| crystal | symmetry | theory | formation energy per atom [eV/atom] |
|---|---|---|---|
| intermetallic Mn6PbSn | P-6m2 | r²SCAN | 0.06 |